Computed values

Calculations on ScRu4Ga3 (space group Pmmm) with r2SCAN meta-GGA (remark: metallic, and in good metals electrons carry most of the heat) yield a B/G ratio of 2.13, a longitudinal wave speed c_L of 5.78 km/s, a sound velocity v_T (shear mode) of 3.10 km/s, an average acoustic velocity of 3.47 km/s, a Θ_D of 427 K and a κ_min of 1.1 W/mK.

Calculations on trigonal Ti4CNS2 (space group P-3m1, trigonal) with r2SCAN meta-GGA (remark: metallic, and in good metals electrons carry most of the heat) yield a B/G ratio of 1.43, a longitudinal wave speed c_L of 8.79 km/s, a sound velocity v_T (shear mode) of 5.29 km/s, an average acoustic velocity of 5.85 km/s, a Θ_D of 755 K and a κ_min of 2.0 W/mK.

With r2SCAN meta-GGA, we obtain for monoclinic SrAgP2O7 (space group P21/c, monoclinic) a B/G ratio of 2.06, a longitudinal wave speed c_L of 4.97 km/s, a sound velocity v_T (shear mode) of 2.70 km/s, an average acoustic velocity of 3.01 km/s, a Θ_D of 378 K and a κ_min of 1.0 W/mK.

With r2SCAN meta-GGA, we obtain for hexagonal Ba2Mg6Au3 (space group P-62m, hexagonal) (remark: metallic, and in good metals electrons carry most of the heat) a B/G ratio of 3.11, a longitudinal wave speed c_L of 3.15 km/s, a sound velocity v_T (shear mode) of 1.49 km/s, an average acoustic velocity of 1.68 km/s, a Θ_D of 168 K and a κ_min of 0.38 W/mK.

With r2SCAN+rVV10, we obtain for rhombohedral CsRb2Cu3As2 (space group R-3m, rhombohedral) a B/G ratio of 2.12, a longitudinal wave speed c_L of 2.98 km/s, a sound velocity v_T (shear mode) of 1.60 km/s, an average acoustic velocity of 1.79 km/s, a Θ_D of 178 K and a κ_min of 0.38 W/mK.

With r2SCAN meta-GGA, we obtain for monoclinic TiNb5C5 (space group C2/m, monoclinic) (remark: metallic, and in good metals electrons carry most of the heat) a B/G ratio of 1.58, a longitudinal wave speed c_L of 8.27 km/s, a sound velocity v_T (shear mode) of 4.85 km/s, an average acoustic velocity of 5.37 km/s, a Θ_D of 700 K and a κ_min of 1.9 W/mK.

With r2SCAN meta-GGA, we obtain for SnF3 (space group C2/c) a B/G ratio of 0.95, a longitudinal wave speed c_L of 2.70 km/s, a sound velocity v_T (shear mode) of 1.79 km/s, an average acoustic velocity of 1.95 km/s, a Θ_D of 232 K and a κ_min of 0.56 W/mK.

Calculations on cubic LaAu4Sn12 (space group Im-3, cubic) with r2SCAN meta-GGA (remark: metallic, and in good metals electrons carry most of the heat) yield a B/G ratio of 2.59, a longitudinal wave speed c_L of 3.53 km/s, a sound velocity v_T (shear mode) of 1.78 km/s, an average acoustic velocity of 2.00 km/s, a Θ_D of 201 K and a κ_min of 0.45 W/mK.

Calculations on monoclinic Ag2HfAs2O6 (space group C2/m, monoclinic) with r2SCAN meta-GGA yield a B/G ratio of 2.03, a longitudinal wave speed c_L of 3.82 km/s, a sound velocity v_T (shear mode) of 2.09 km/s, an average acoustic velocity of 2.33 km/s, a Θ_D of 270 K and a κ_min of 0.68 W/mK.

With r2SCAN meta-GGA, we obtain for tetragonal Mn2Pt9Cu (space group P4/mmm, tetragonal) (remark: metallic, and in good metals electrons carry most of the heat) a B/G ratio of 2.73, a longitudinal wave speed c_L of 4.37 km/s, a sound velocity v_T (shear mode) of 2.17 km/s, an average acoustic velocity of 2.43 km/s, a Θ_D of 295 K and a κ_min of 0.80 W/mK.

With r2SCAN meta-GGA, we obtain for trigonal CaMgPt2Ga2 (space group P-3m1, trigonal) (remark: metallic, and in good metals electrons carry most of the heat) a B/G ratio of 2.34, a longitudinal wave speed c_L of 3.93 km/s, a sound velocity v_T (shear mode) of 2.05 km/s, an average acoustic velocity of 2.29 km/s, a Θ_D of 256 K and a κ_min of 0.63 W/mK.

With r2SCAN meta-GGA, we obtain for orthorhombic Sr2RhZn3 (space group Pmm2, orthorhombic) (remark: metallic, and in good metals electrons carry most of the heat) a B/G ratio of 2.17, a longitudinal wave speed c_L of 3.74 km/s, a sound velocity v_T (shear mode) of 2.00 km/s, an average acoustic velocity of 2.23 km/s, a Θ_D of 230 K and a κ_min of 0.52 W/mK.

With r2SCAN meta-GGA, we obtain for tetragonal BaFe8As4 (space group I4/m, tetragonal) (remark: metallic, and in good metals electrons carry most of the heat) a B/G ratio of 2.18, a longitudinal wave speed c_L of 4.55 km/s, a sound velocity v_T (shear mode) of 2.43 km/s, an average acoustic velocity of 2.71 km/s, a Θ_D of 318 K and a κ_min of 0.81 W/mK.

With r2SCAN meta-GGA, we obtain for Cr2Fe3Ge2 (space group R3m) (remark: metallic, and in good metals electrons carry most of the heat) a B/G ratio of 2.07, a longitudinal wave speed c_L of 5.07 km/s, a sound velocity v_T (shear mode) of 2.75 km/s, an average acoustic velocity of 3.07 km/s, a Θ_D of 385 K and a κ_min of 1.0 W/mK.

With r2SCAN meta-GGA, we obtain for monoclinic W2Mo8Cr (space group C2/m, monoclinic) (remark: metallic, and in good metals electrons carry most of the heat) a B/G ratio of 2.01, a longitudinal wave speed c_L of 6.05 km/s, a sound velocity v_T (shear mode) of 3.31 km/s, an average acoustic velocity of 3.69 km/s, a Θ_D of 441 K and a κ_min of 1.1 W/mK.

Calculations on tetragonal Sr2CaZn (space group P4/mmm, tetragonal) with r2SCAN meta-GGA (remark: metallic, and in good metals electrons carry most of the heat) yield a B/G ratio of 1.50, a longitudinal wave speed c_L of 3.46 km/s, a sound velocity v_T (shear mode) of 2.05 km/s, an average acoustic velocity of 2.27 km/s, a Θ_D of 200 K and a κ_min of 0.37 W/mK.

Calculations on YCo2Al10 (space group Cmcm) with r2SCAN meta-GGA (remark: metallic, and in good metals electrons carry most of the heat) yield a B/G ratio of 1.52, a longitudinal wave speed c_L of 7.40 km/s, a sound velocity v_T (shear mode) of 4.38 km/s, an average acoustic velocity of 4.85 km/s, a Θ_D of 582 K and a κ_min of 1.5 W/mK.

Calculations on MgMnRh2 (space group P4/mmm) with r2SCAN meta-GGA (remark: metallic, and in good metals electrons carry most of the heat) yield a B/G ratio of 1.97, a longitudinal wave speed c_L of 5.47 km/s, a sound velocity v_T (shear mode) of 3.01 km/s, an average acoustic velocity of 3.36 km/s, a Θ_D of 412 K and a κ_min of 1.1 W/mK.

With r2SCAN meta-GGA, we obtain for ScMn2Ge2 (space group I4/mmm) (remark: metallic, and in good metals electrons carry most of the heat) a B/G ratio of 1.73, a longitudinal wave speed c_L of 4.87 km/s, a sound velocity v_T (shear mode) of 2.78 km/s, an average acoustic velocity of 3.09 km/s, a Θ_D of 361 K and a κ_min of 0.89 W/mK.

With r2SCAN+rVV10, we obtain for trigonal HfTeSe (space group P3m1, trigonal) a B/G ratio of 1.40, a longitudinal wave speed c_L of 2.82 km/s, a sound velocity v_T (shear mode) of 1.70 km/s, an average acoustic velocity of 1.88 km/s, a Θ_D of 185 K and a κ_min of 0.38 W/mK.

With r2SCAN+rVV10, we obtain for rhombohedral AgSn2Sb (space group R-3m, rhombohedral) (remark: metallic, and in good metals electrons carry most of the heat) a B/G ratio of 3.13, a longitudinal wave speed c_L of 3.39 km/s, a sound velocity v_T (shear mode) of 1.61 km/s, an average acoustic velocity of 1.81 km/s, a Θ_D of 182 K and a κ_min of 0.42 W/mK.

Calculations on VCoIrAl (space group F-43m) with r2SCAN meta-GGA yield a B/G ratio of 2.17, a longitudinal wave speed c_L of 5.89 km/s, a sound velocity v_T (shear mode) of 3.14 km/s, an average acoustic velocity of 3.51 km/s, a Θ_D of 445 K and a κ_min of 1.2 W/mK.

With r2SCAN meta-GGA, we obtain for monoclinic Sr2PdMoO6 (space group C2/m, monoclinic) a B/G ratio of 3.16, a longitudinal wave speed c_L of 5.56 km/s, a sound velocity v_T (shear mode) of 2.63 km/s, an average acoustic velocity of 2.95 km/s, a Θ_D of 369 K and a κ_min of 1.1 W/mK.

Calculations on orthorhombic Y2TiO5 with r2SCAN meta-GGA yield a B/G ratio of 2.06, a longitudinal wave speed c_L of 7.16 km/s, a sound velocity v_T (shear mode) of 3.89 km/s, an average acoustic velocity of 4.34 km/s, a Θ_D of 544 K and a κ_min of 1.5 W/mK.

Calculations on monoclinic ZnNiF5 (space group P21/c, monoclinic) with r2SCAN+U yield a B/G ratio of 1.81, a longitudinal wave speed c_L of 5.17 km/s, a sound velocity v_T (shear mode) of 2.91 km/s, an average acoustic velocity of 3.24 km/s, a Θ_D of 429 K and a κ_min of 1.2 W/mK.

With r2SCAN meta-GGA, we obtain for tetragonal AuZn (space group I41/amd, tetragonal) (remark: metallic, and in good metals electrons carry most of the heat) a B/G ratio of 4.16, a longitudinal wave speed c_L of 3.60 km/s, a sound velocity v_T (shear mode) of 1.54 km/s, an average acoustic velocity of 1.74 km/s, a Θ_D of 207 K and a κ_min of 0.59 W/mK.

With r2SCAN meta-GGA, we obtain for monoclinic Pd2SnSi (space group P21/m, monoclinic) (remark: metallic, and in good metals electrons carry most of the heat) a B/G ratio of 2.91, a longitudinal wave speed c_L of 4.53 km/s, a sound velocity v_T (shear mode) of 2.20 km/s, an average acoustic velocity of 2.47 km/s, a Θ_D of 284 K and a κ_min of 0.74 W/mK.

Calculations on TlHoSe2 (space group R-3m) with r2SCAN+rVV10 yield a B/G ratio of 1.70, a longitudinal wave speed c_L of 3.29 km/s, a sound velocity v_T (shear mode) of 1.89 km/s, an average acoustic velocity of 2.10 km/s, a Θ_D of 205 K and a κ_min of 0.43 W/mK.

With r2SCAN meta-GGA, we obtain for cubic LaPd4Sn12 (space group Im-3, cubic) (remark: metallic, and in good metals electrons carry most of the heat) a B/G ratio of 4.57, a longitudinal wave speed c_L of 3.63 km/s, a sound velocity v_T (shear mode) of 1.49 km/s, an average acoustic velocity of 1.69 km/s, a Θ_D of 172 K and a κ_min of 0.43 W/mK.

Calculations on monoclinic MnFe2SnC (space group C2/m, monoclinic) with r2SCAN meta-GGA (remark: metallic, and in good metals electrons carry most of the heat) yield a B/G ratio of 1.68, a longitudinal wave speed c_L of 5.45 km/s, a sound velocity v_T (shear mode) of 3.14 km/s, an average acoustic velocity of 3.49 km/s, a Θ_D of 446 K and a κ_min of 1.2 W/mK.

Calculations on hexagonal Mn3Sn2Ge (space group P6/mmm, hexagonal) with r2SCAN meta-GGA (remark: metallic, and in good metals electrons carry most of the heat) yield a B/G ratio of 1.46, a longitudinal wave speed c_L of 4.99 km/s, a sound velocity v_T (shear mode) of 2.98 km/s, an average acoustic velocity of 3.30 km/s, a Θ_D of 375 K and a κ_min of 0.89 W/mK.

Calculations on rhombohedral Y3Se (space group R-3m, rhombohedral) with r2SCAN+rVV10 (remark: metallic, and in good metals electrons carry most of the heat) yield a B/G ratio of 1.63, a longitudinal wave speed c_L of 4.51 km/s, a sound velocity v_T (shear mode) of 2.62 km/s, an average acoustic velocity of 2.91 km/s, a Θ_D of 279 K and a κ_min of 0.57 W/mK.